First-principles data

Calculations on an O atom (neighbours Ga at 1.79 Å (which has 4 O), Ga at 1.85 Å (3 O), Zn at 1.95 Å (4 O); 3.06 Å from the defect) at an O vacancy holding one H (charge 0; as H on metal; the missing O was bonded to 1 Ga and 2 Zn; nearest metals Zn at 1.8 Å, Ga at 1.9 Å, Zn at 2.0 Å, Zn at 2.7 Å and Zn at 3.3 Å) in non-crystalline InGaZnO4 with LAK on r2SCAN geometries (remark: a learned potential made the glass; it may ionize in a larger cell; this form is never the stable one in HSE06) yield a s-orbital spin population in the atom's PAW sphere of 0.009 electrons and an atomic p spin population (PAW sphere) of 0.039 electrons.
With PBE0-D3(BJ)/SMD//B3LYP-D4, we obtain for the H3PO4-promoted aqueous-phase hydrolysis of the Ge-Si linkage in the GeH3-SiH3 cluster representing SiGe (adduct-free direct pathway, 1 M etchant, 3 added explicit waters) (remark: this method missed its lab check; ωB97M-V's barriers for Ge and SiGe are far above those from measured etch rates) an activation free energy at 25 °C (largest rise from the reactants or any earlier minimum) of 185.2 kJ mol⁻¹ and a base-10 logarithm of the per-bond Eyring rate in s⁻¹ at 25 °C and an etchant concentration of 1 mol L⁻¹ of -19.6.
With optB86b-vdW, we obtain for a bilayer of α-In2Se3-type Al2Te3 (fourfold side up) on α-In2Se3-type Al2Te3 (fourfold side down) in AbBcA AcBbA stacking (sites lettered from the bottom, anions in capitals) (remark: not checked against measurements; sensitive to the choice of valence shells) a stacking energy with respect to AbBcA BaCcB of 99.03 meV per unit cell and a vertical distance between the nearest atomic planes of adjacent layers of 4.161 Å.
With HSE06 on r2SCAN geometries, we obtain for an In atom (bonded to 5 O; 3.00 Å from the defect) at an O vacancy (charge +2; the missing O was bonded to 3 In and 1 Zn; nearest metals Zn at 2.2 Å, In at 2.4 Å, In at 2.5 Å, In at 2.6 Å and In at 3.0 Å) in amorphous In-Ga-Zn oxide (In:Ga:Zn = 5:1:3) (remark: such values missed their lab check, which had only other elements; a learned potential made the glass) a ¹¹⁵In quadrupole coupling C_Q (eQV_zz/h) of 271 MHz.
With DD-PBE0 on HSE06 geometries, we obtain for the Cd(Ga)-Cd(Ga) complex in alpha-gallium nitride (charge +1, spin 3/2, about C1 symmetry, nucleus: Ga with 4 N at 1.94 to 1.95 Å, 3.85 Å from the atom with the most spin, mean of 2 alike) a CQ(⁶⁹Ga) of 7.88 MHz and a spin density integrated over the atom's Voronoi cell of -0.002 electrons.
With PBEsol ΔSCF on r2SCAN+rVV10 geometries, we obtain for a C atom (bonded to 3 H and Si; one of 3 alike) of intact adsorbed SiMe3(OH) on bare Cu(111) (coverage 1.14 per nm²) (remark: not checked against measurements; the hole is probably overscreened in this small cell) a core-level C 1s binding-energy shift (relative to C bonded to 3 H and Si in gaseous SiMe3(OH), after adding the adsorbate-free surface's work function) of -0.80 eV.
Calculations on Hf at the bcc Mo Σ19 (116)[1-10] symmetric tilt boundary (substitutional at the most compressed Mo site, one solute per 0.61 nm²) with r2SCAN (remark: this method missed its lab check) yield a segregation energy relative to a substitutional site in bulk Mo (negative = favorable segregation) of 0.83 eV.
With RPBE on r2SCAN+rVV10 geometries, we obtain for a shorted metal-ferroelectric-metal structure of Pca2_1 Hf0.5Zr0.5O2(111) with Ru(0001) as top and bottom electrodes (6 cation planes thick, ordered alloy, hcp Ru strained to fit the film, abrupt single-domain model, polarization counted from cubic fluorite, with V in place of all the outermost cations and 1/2 O added for each outermost cation at its top interface, polarized toward the top interface) (remark: not checked against measurements; sensitive to spin; the film became distorted at an interface) an electric field across the film thickness (negative when opposing the polarisation) of 4.9 MV/cm.
With r2SCAN, we obtain for vacancy-mediated W diffusion in RuAl (ruthenium aluminide) in Pm-3m (initial configuration W on Ru site plus V(Ru), ground-state pair has W shifted to the Al site) (remark: this method missed its lab check; an upper bound) an activation energy of diffusion at a fixed vacancy concentration of 1.77 eV.
Calculations on C2H4 adsorbed on θ-TaN(0001), with a full layer of NH in the places of the next N (coverage 1.12 per nm², intact) with r2SCAN+rVV10 (remark: an idealized termination) yield a minimum non-bonding H···H separation, adsorbate to surface of 2.12 Å, a largest adsorption-induced change in C-H bond length of 0.003 Å and a largest C-C bond length change, adsorbed minus free molecule of 0.001 Å.
Calculations on an In atom (neighbours O at 2.15, 2.17, 2.17, 2.18, 2.26 and 2.37 Å; nearest metal Zn at 2.96 Å; 7.48 Å from the defect) at an O vacancy holding one H (charge 0; as H on metal; the missing O was bonded to 2 In and 2 Zn; nearest metals In at 2.0 Å, Zn at 2.1 Å, Zn at 2.3 Å, In at 2.6 Å and Zn at 2.7 Å) in amorphous In-Zn oxide (In:Zn = 1:3) with HSE06 on r2SCAN geometries (remark: not checked against measurements; a learned potential made the glass; it may ionize in a larger cell; this method's Ga and In couplings were 30 to 70% too small in two measured radicals; the isotropic part lacks core polarization; this form is never the stable one in HSE06) yield a ¹¹⁵In Fermi contact hyperfine coupling of 78.2 MHz, a principal ¹¹⁵In hyperfine coupling constant of least magnitude of 77.9 MHz, a ¹¹⁵In hyperfine interaction along the principal axis of second-strongest coupling of 78.1 MHz and a ¹¹⁵In hyperfine interaction along the principal axis of strongest coupling of 78.8 MHz.
With HSE06 on r2SCAN geometries, we obtain for interstitial La in amorphous Zr2Al2O7 (in charge state +3, EF = (E_VBM + E_CBM)/2, averaged over the most favourable site per cell) (remark: not checked against measurements; a learned potential made the glass) a solution energy relative to a free lanthanum atom of -8.92 eV.
With DD-RSH-CAM, we obtain for the Ge(Bi) defect in rhombohedral bismuth selenide (remark: a further charge may be stable; this method missed its lab check) an upper limit of the stable charge-state range of 1 e and a minimum stable charge state of -1 e.
Calculations on a Ga atom (neighbours O at 1.82, 1.85 and 1.86 Å; H at 1.56 Å; nearest metal Ga at 3.01 Å; 1.56 Å from the defect) at an O vacancy holding two H (charge +2; as one H on metal and a hydroxyl; the missing O was bonded to 2 In and 2 Ga; nearest metals Ga at 1.8 Å, In at 2.4 Å, Ga at 2.4 Å, In at 2.4 Å and Ga at 3.4 Å) in non-crystalline In-Ga oxide of metal composition In:Ga = 3:1 with HSE06 on r2SCAN geometries (remark: such values missed their lab check; a learned potential made the glass) yield a nuclear quadrupole coupling constant C_Q of ⁷¹Ga of 17.1 MHz and an asymmetry parameter η of the electric field gradient tensor of 0.83.
With HSE06 at r2SCAN's lattice, we obtain for the P(In) defect in zinc-blende indium phosphide in F-43m (charge +1, Td symmetry, local vibrational mode: the 2nd highest of 4, mostly of atoms other than the defect's P, 3-fold degenerate, in a phonon gap) (remark: its lab check passed, but had no case like this; the structure changed as it relaxed; the cell may be too small) a harmonic mode frequency ω (64-site supercell, Brillouin zone sampled at one point) of 280 cm⁻¹.
Calculations on the etch step PF3(g) → F (on 1 Al) + PF2 (on 2 Al and 1 O) (PF3 breaking its P-F bond) on α-Al2O3 (1-102) surface without adsorbates (supercell cross-section 1.22 nm²) with HSE06-D3(BJ)//r2SCAN+rVV10 yield a calculated electronic band gap of the thin slab prior to the step, with surface states included of 5.74 eV, a position of the slab's highest filled level prior to reaction, with the vacuum level set to zero of -7.38 eV, a pre-reaction lowest unoccupied energy level of the slab with respect to vacuum of -1.64 eV and a calculated electronic band gap of the product-adsorbed thin slab, with surface states included of 5.38 eV.
With r2SCAN+rVV10, we obtain for Si(111)-(2×2) with adatoms and rest atoms and 5.9 HBr nm⁻² adsorbed on the initially clean surface (1.53 nm^2 surface supercell) (remark: a rebuilt layer, which a real surface needn't reach) a number of severed backbonds in the slab cell of 9.
With HSE06 ΔSCF on r2SCAN geometries, we obtain for an O atom (neighbours Ga at 1.80 Å (which has 4 O), Ga at 1.83 Å (4 O), Zn at 2.22 Å (5 O); 3.14 Å from the defect) at an O vacancy holding one H (charge +1; as H on metal; the missing O was bonded to 3 Ga; nearest metals Ga at 1.8 Å, Ga at 1.9 Å, Ga at 2.8 Å, Ga at 3.5 Å and Ga at 3.7 Å) in non-crystalline Ga-Zn oxide of metal composition Ga:Zn = 2:1 (remark: not checked against measurements; a learned potential made the glass; includes a lasting rearrangement of the glass; without the cell's charged background, about 0.2 eV higher per unit of positive charge) an O 1s XPS binding energy shift vs. the mean over O atoms in the defect-free film of -0.24 eV.
With ωB97M-V/SMD//B3LYP-D4, we obtain for aqueous-phase Si–H scission by HF2⁻ in the Si(SiH3)3-H cluster model of Si (associative path, 1 extra explicit water, 1 M etchant) (remark: this method missed its lab check; no saddle was found, so a constrained structure stands in for it; with so few waters the separated reactants lie too high, so the etchant seems too reactive) a Gibbs energy change from the separated reactants to transition state 2 (Si–H bond scission accompanied by hydrogen transfer) at 25 °C of 89.4 kJ mol⁻¹.
Calculations on the Ga(As)-S(As) complex in zinc-blende gallium arsenide in F-43m (charge +1, spin 1, about Cs symmetry, nucleus: As with 4 Ga at 2.45 to 2.47 Å, 4.01 Å from the atom with the most spin, mean of 2 alike) with DD-PBE0 on HSE06 geometries (remark: the ground state is unsure; the isotropic part lacks core polarization) yield a ⁷⁵As isotropic hyperfine coupling constant a_iso of 12.5 MHz and an axial hyperfine interaction parameter b for ⁷⁵As (where A∥ = a + 2b) of 11.5 MHz.
With HISS, we obtain for missing O atom with S added, near the boundary of amorphous HfO2 on amorphous In2O3 (at a depth of 5.4 Å in amorphous HfO2 from interface 1) (remark: one site in one model; one charge is only metastable; the defect moves or rebonds away from this site; includes a wider rearrangement of the stack; an unsure charge correction; its depth differs with its charge; the same calculation in HSE06 missed its lab check) a Fermi level above the amorphous In2O3 VBM at which charge states +4 and +3 have equal formation energy of 3.53 eV.
With r2SCAN on HSE06 geometries, we obtain for the Si(Hf)-Sr(Hf) complex in HfZrO4 (HZO) in Pc (polar orthorhombic phase, Hf and Zr in alternate (001) planes, charge -1, spin 1/2, about C1 symmetry, nucleus: Zr with 7 O at 2.06 to 2.34 Å, 2.15 Å from the atom with the most spin) (remark: this charge is never the stable one) a ⁹¹Zr quadrupole coupling constant CQ of 33.2 MHz and a spin density integrated over the atom's Voronoi cell of 0.003 electrons.
Calculations on aqueous [Ru(CH2N5)(CH3N5)(OH)2(H2O)2] (octahedral, doublet, ligand bound by 2 ring N, protonated at ring N; ligand, in any protonation state: 5-aminotetrazolate) with B3LYP-D4/C-PCM with no outer waters yield a maximum harmonic vibrational wavenumber of 3811 cm⁻¹.
Calculations on a Zn atom (bonded to 4 O; 3.81 Å from the defect) at an O vacancy holding two H (charge 0; as two H on metals; the missing O was bonded to 4 In; nearest metals In at 2.2 Å, In at 2.3 Å, In at 2.4 Å, In at 2.8 Å and Zn at 3.0 Å) in amorphous In-Ga-Zn oxide (In:Ga:Zn = 2:1:3) with r2SCAN (remark: such values missed their lab check; a learned potential made the glass) yield a ⁶⁷Zn NMR quadrupolar coupling parameter C_Q of 27.4 MHz and an asymmetry parameter η of the electric field gradient tensor of 0.79.
With LDA on rescaled PBEsol geometries, we obtain for the step along [001] on the (110) surface of Ir in Fm-3m (unreconstructed, one layer high, from the vicinal (650) surface with terraces 14.9 Å wide) (remark: the same calculation in r2SCAN+rVV10 missed its lab check; not converged with the slab's thickness or the k-mesh) an E_step per period along the step of 316 meV and a step formation energy β per unit length of 82.6 meV/Å.
With PBEsol on r2SCAN geometries, we obtain for vacancy-mediated Mn diffusion in OsAl intermetallic in Pm-3m (substituting for Os, as a complex with a vacant Os site) (remark: not checked against measurements; an upper bound; activation energies built on it missed their lab check) a barrier to long-range 3D migration of 3.01 eV and an E_saddle,max (solute hops) − E_min (solute–vacancy pair) of 2.26 eV.
Calculations on the La(Hf)-H(i) complex in ferroelectric orthorhombic hafnium oxide (charge +1, spin 1/2, about C1 symmetry, nucleus: Hf with 7 O at 2.02 to 2.29 Å, 2.09 Å from the atom with the most spin) with HSE06 (remark: a lower, rearranged state exists; the electron may be partly the host's own; the isotropic part lacks core polarization) yield a ¹⁷⁷Hf principal hyperfine coupling constant (smallest in magnitude) of -23.8 MHz, an intermediate-magnitude principal value of the ¹⁷⁷Hf hyperfine tensor of -25.2 MHz and a largest-magnitude principal value of the ¹⁷⁷Hf hyperfine tensor of -27.5 MHz.
Calculations on the band of the C-C stretch of CH3 bonded to C (mixed with the N-C stretch of CH3 bonded to N; the 2nd highest in wavenumber of 3 such; 2 modes per cell) at the reacting site after the step Hf(NEtMe)4 → Hf(NEtMe)3* + NEtMe* on clean β-Si3N4(0001) surface (supercell cross-section 1.5 nm²) with r2SCAN+rVV10 (remark: the product may have lower forms) yield an avg. bond length (stretching bonds) of 1.521 Å, a bond-projected interatomic force constant in Cartesian coordinates of 18.1 eV/Å² and a contribution of the assigned motion to the band of 34 %.
With harmonic transition-state theory on optB88-vdW//rev-vdW-DF2, we obtain for Si2H6(ads) → SiH3SiH2(ads) + H(ads) on Si-terminated NbSi2(10-12), CH3-precovered at 7.8 nm⁻² (cell cross-section 1.53 nm^2) (remark: the same calculation in rev-vdW-DF2 missed its lab check on clean surfaces' barriers; the surface itself rearranges; an adsorbed state may be short-lived; it may split as it lands; the layer rearranges into a higher form than its reference, and a lower one may exist; may include a further rebuilding of the surface; only an estimate, as no saddle converged) a base-10 logarithm of the forward reaction rate constant in s⁻¹ at 200 °C of 6.4, a base-10 logarithm of the forward reaction rate constant in s⁻¹ at 300 °C of 7.1 and a base-10 logarithm of the forward reaction rate constant in s⁻¹ at 400 °C of 7.6.
With PBE0-D3(BJ)//ωB97X-D3(BJ), we obtain for gaseous Co(CO)2(NO)(NCMe) (name: (acetonitrile)dicarbonyl(nitrosyl)cobalt) (remark: not checked against measurements; the ion may have a lower form) an EA_ad (anion is a loosely bound fragment complex) of 1.26 eV.
With rev-vdW-DF2, we obtain for I transfer from adsorbed SiFI3 to the Mo/Si-terminated tetragonal MoSi2(110) surface to give SiFI2* and I* (remark: this method missed its lab check; it probably has a faster way to split) a forward activation barrier from the adsorbed reactant of 0.25 eV and a saddle-point energy with respect to the gaseous reactant of -2.88 eV.
With r2SCAN, we obtain for interstitial Ge in a-SiOₓ with stoichiometry parameter x = 1.5 (charge state 0, averaged over cells) (remark: not checked against measurements; the glass is a bond-switching model; an electronic state is unsure) a barrier for 10 Å migration out of its deepest site of 2.44 eV.